Computed values

We ran PBEsol on NiAs-type PtSn (space group P63/mmc) (-3.6% biaxial strain in the (0001) plane) and found that its resistivity from phonons at 300 K (in the basal plane) is 9.051 μΩ cm, its resistivity from phonons at 300 K (along c) is 15.88 μΩ cm, its electron-phonon coupling constant λ is 0.468 and its electrons' mean free path at 300 K is 10.96 nm.